Computed values

| Formula | Space group | Theory | Result |
|---|---|---|---|
| GaSbS | Pnma, orthorhombic | r²SCAN+rVV10 | density 5.02 g/cm³; energy above competing phases 29 meV/atom; cohesive energy 3.46 eV/atom |
| VNiBe2 | Fm-3m, cubic | PBEsol | density 5.49 g/cm³; energy above competing phases 190 meV/atom; states at Fermi level 0.87 per eV per atom |
| Pd2Bi3 | I4/mmm | r²SCAN+rVV10 | density 11.99 g/cm³; cohesive energy 3.50 eV/atom; states at Fermi level 0.296 per eV per atom |
| Ho5Al4 | P63/mcm, hexagonal | r²SCAN | density 7.04 g/cm³; energy above competing phases 67 meV/atom; states at Fermi level 0.76 per eV per atom |
| Ge4SiO4Te2Se4 | I-4, tetragonal | r²SCAN | density 3.58 g/cm³; energy above competing phases 62 meV/atom; cohesive energy 4.12 eV/atom |
| Cr2TiO7 | C2, monoclinic | r²SCAN+U | density 3.15 g/cm³; energy above competing phases 139 meV/atom; states at Fermi level 0.02 per eV per atom |
| Ni(BrO3)2 | P21, monoclinic | r²SCAN+U | density 4.12 g/cm³; energy above competing phases 87 meV/atom |
| NiCr4Te4 | P-43m, cubic | r²SCAN | density 6.52 g/cm³; energy above competing phases 103 meV/atom; cohesive energy 3.32 eV/atom; states at Fermi level 0.45 per eV per atom |